Calculated properties

## amorphous In-Ga-Zn-O (In:Ga:Zn = 10:1:1), O atom (bonded to 4 In; 2.95 Å from the defect) at an O vacancy holding one H (charge +1; as H on metal; the missing O was bonded to 2 In, 1 Ga and 1 Zn; nearest metals In at 2.1 Å, Zn at 2.2 Å, In at 2.2 Å, Ga at 2.4 Å and In at 3.6 Å)
r2SCAN results
remark: such values missed their lab check; a learned potential made the glass
C_Q(¹⁷O): 1.96 MHz
quadrupolar asymmetry parameter η_Q: 0.22

## a-InZnO (In:Zn = 1:1), In atom (bonded to 5 O; 2.14 Å from the defect) at an O vacancy (charge +2; the missing O was bonded to 3 In; nearest metals In at 1.9 Å, In at 2.1 Å, In at 2.6 Å, Zn at 2.9 Å and Zn at 3.3 Å)
LAK on r2SCAN geometries results
remark: such values missed their lab check, which had only other elements; a learned potential made the glass
¹¹⁵In quadrupolar coupling constant C_Q: -161 MHz

## gas-phase dissociation AlH(NEtMe2) → Al(NEtMe2) + H
ωB97M-V//ωB97X-D3(BJ) results
remark: not checked against measurements
dissociation energy at 0 K: 3.22 eV

## Mg-alloyed SrTiO3 perovskite with 1 Mg on the Sr sublattice per 4 formula units, stress-free, space group Pm, pseudocubic axes a ≤ b ≤ c
PBEsol results
remark: not checked against measurements; omits the quantum motion that keeps real SrTiO3 non-polar; includes local shifts around the defects
mean polar off-centring of titanium along the a axis: 0.066 Å
polar displacement parallel to b averaged over titanium sites: 0.000 Å
polar displacement parallel to c averaged over titanium sites: 0.220 Å

## hydrogenated amorphous silicon carbonitride (a-SiCN:H, 39 at.% H, Si36N22C28H54 cell), one H2O molecule
transition-state theory on r2SCAN+rVV10 results
remark: not checked against measurements; the glass is a bond-switching model; may hold only below about 10^3 Pa; for the intact gas, which may also react with the glass; uncertain by an order of magnitude or more; a real film may be far more permeable
log10 permeability in mol/(m s Pa) at 25 °C (dilute-gas limit, median of 5 cells): -15.9

## initially bare GaN(10-10), after replacing 3.0 N per nm² by 3 Cl each, removal of one surface atom as GaCl3(g), in-plane supercell area: 0.99 nm2
RPBE//r2SCAN+rVV10 results
remark: not checked against measurements; a rebuilt layer, which a real surface needn't reach; an upper bound
E_removal (easiest site found, any ligands from the surface): 1.40 eV

## atomic O overlayer on the Al-Ni co-terminated (110) face of NiAl, periodic surface cell of 0.94 square nanometres
rev-vdW-DF2 results
remark: not checked against measurements
adlayer formation energy per adsorbate at 1.1/nm², with gas-phase O2 as the reference state: -3.22 eV
adlayer formation energy per adsorbate at 4.3/nm², with gas-phase O2 as the reference state: -3.57 eV
adlayer formation energy per adsorbate at 8.5/nm², with gas-phase O2 as the reference state: -3.55 eV

## freestanding (110)-oriented Hf0.5Zr0.5O2 thin film 8 cation layers thick, cut from the ferroelectric orthorhombic Pca2_1 phase, [001] polar axis, Hf and Zr on alternating atomic planes, NH3 adsorbed on both surfaces at 1 per 37 Å² each
one-shot HSE06 on r2SCAN+rVV10 orbitals and geometries results
remark: not checked against measurements; sensitive to the arrangement of H; the k-mesh can miss a band edge
ionisation potential averaged over the two faces: 6.66 eV
electron affinity referenced to the mean vacuum level of the two surfaces: 1.13 eV
theoretical E_gap (counting any surface states): 5.53 eV

## beta-silicon nitride, C_Si–V_N complex, most stable configuration of each charge state
DD-r2SCAN results
remark: not checked against measurements
relaxation volume in charge state +3 with the Fermi level at the valence band maximum: -1.9 Å^3
relaxation volume in charge state +3 with the Fermi level at the conduction band minimum: 4.9 Å^3
strain derivative of the defect formation energy, dE_f/dε, for biaxial tension in the (001) plane, q = +3, E_F at the VBM: -196 meV/%
rate of change of the formation energy with uniaxial-stress tensile strain along [100], q = +3, Fermi energy at the valence band edge, lowest value over orientations: -102 meV/%
maximum strain derivative of the defect formation energy over orientations, uniaxial tension along [100], charge state +3, Fermi level at the VBM: 29 meV/%

## quartz (silica) (P3_221, no. 154), Al_Si–V_O complex, charge 0, spin 1/2, about C1 symmetry, nucleus: O with 1 Si at 1.60 Å and 1 Al at 1.69 Å, 3.93 Å from the atom with the most spin
PBEsol on HSE06 geometries results
remark: this charge is never the stable one
isotropic ¹⁷O HFCC: -14.9 MHz
axial component of the ¹⁷O hyperfine tensor, (A∥ − A_iso)/2: -2.38 MHz
¹⁷O C_Q: -3.78 MHz
Voronoi atomic spin population ρ: 0.019 electrons

## hydroxylated ZrO2(-111) in the monoclinic phase, with 4.5 bridging OH/nm², reaction O-H* + Hf(NMe2)4 → O-Hf(NMe2)3* + HNMe2 (Hf(NMe2)4 = tetrakis(dimethylamido)hafnium) at a full inhibitor layer of butanethiol (bound by BuSH + OH* → C4H9S* + H2O; 3.0 per nm²), less one molecule per cell,, 1.33 nm² periodic slab model
r2SCAN+rVV10 results
remark: not checked against measurements; an unconfirmed saddle
E_TS − E(separated reactants): -0.83 eV
transition-state energy relative to the adsorbed state: 0.68 eV
shift of the transition-state energy by the inhibitor, inhibited less uninhibited surface, each at its best site: 1.64 eV

## low-density amorphous structure of InGaZnO4 at 4.75 grams per cubic centimetre, In atom (neighbours O at 2.06, 2.10, 2.13, 2.18 and 2.23 Å; H at 2.30 Å; nearest metal Ga at 2.90 Å; 2.3 Å from the defect) at interstitial H (charge 0; as H on metal; nearest metals In at 2.3 Å, In at 2.5 Å, In at 2.6 Å, Ga at 2.7 Å and In at 2.8 Å)
LAK on r2SCAN geometries results
remark: a learned potential made the glass; the structure isn't a minimum in HSE06; the isotropic part lacks core polarization; this form is never the stable one in HSE06
a_iso(¹¹⁵In): -205 MHz
smallest-magnitude eigenvalue of the In-115 hyperfine matrix: -192 MHz
¹¹⁵In HFCC (intermediate-magnitude principal component): -210 MHz
¹¹⁵In A-tensor principal value (largest by absolute value): -214 MHz

## Cu2O(100) with 5.6 bridging OH/nm² (model of native copper oxide), reaction O-H* + RuO4 → O-RuO3(OH)*, 1.43 nm² periodic slab model
r2SCAN+rVV10 results
remark: a structure isn't fully relaxed
partial charge of the reacting H atom at the transition state from Bader analysis: 0.58 e
partial charge of the reacting Ru atom at the transition state from Bader analysis: 2.01 e

## clean TiN(100), reaction butanal → C4H7O* + H* (by C-H scission, on the surface's metal atoms), A = 1.16 nm², P = 10 Pa
transition-state theory on rev-vdW-DF2//r2SCAN+rVV10 results
remark: this method missed its lab check on sticking probabilities
Arrhenius E_a of the reaction from the adsorbed state at 250 °C: 0.92 eV
log10 of the first-order rate constant for reaction of the adsorbed species, in s⁻¹, at 250 °C: 4.7
log10 k_r (reverse reaction, k_r in s⁻¹) at 250 °C: 4.9
log10 of the reaction probability per impingement at T = 250 °C: -3.0

## surface reaction NH2* + O* → NH* + OH* on the Al-terminated RuAl(100) surface
harmonic transition-state theory on RPBE//rev-vdW-DF2 results
remark: a lower minimum lies just before the saddle
log10 of the forward rate constant in s⁻¹ at 200 °C, per site at unit coverages: 5.3
log10 of the forward rate constant in s⁻¹ at 300 °C, per site at unit coverages: 6.7
log10 of the forward rate constant in s⁻¹ at 400 °C, per site at unit coverages: 7.7

## amorphous In-Ga-Zn oxide (In:Ga:Zn = 1:4:1), O atom (neighbours Ga at 1.81 Å (which has 3 O), Ga at 1.92 Å (6 O), Ga at 1.94 Å (5 O); 3.24 Å from the defect) at an O vacancy (charge +1; the missing O was bonded to 1 In, 2 Ga and 1 Zn; nearest metals Ga at 1.7 Å, Zn at 2.0 Å, Ga at 2.3 Å, In at 2.4 Å and Ga at 3.5 Å)
r2SCAN results
remark: a learned potential made the glass; this form is never the stable one in HSE06
l = 0 component of the spin population in the atom's PAW augmentation sphere: 0.003 electrons
n_p↑ − n_p↓ within the atomic PAW sphere: 0.045 electrons